compound	symmetry	case	method	remark	result	lab value
SnTi	P6_3/mmc, #194	-	rSCAN	doubtful	density of states within about 0.2 eV of the Fermi energy 0.813 states/eV per atom	-
Ge2TeSe	-	free-standing 2D crystal, uniaxial strain of +2% parallel to the shortest primitive vector	GGA-PBE	-	lattice parameter a 4.188 Å; b 4.315 Å; mean NN distance 2.626 Å; thickness excluding van der Waals radii 2.826 Å; shortest bond length from Se to its first coordination sphere 2.524 Å; distance from selenium to the furthest atom in its first coordination sphere 2.708 Å	-
Sn2Au	Fm-3m, #225	in the unit cell of AuIn2	GGA-PBEsol	-	theoretical energy gap 0.00 eV	unstrained Sn2Au (Pbca): band gap = 0 eV (a metal, no gap)
MoTaSnSe6	P3m1, #156	-	DFT-LDA	doubtful: it includes the strain energy of another functional's geometry	ΔHf -0.45 eV atom⁻¹	-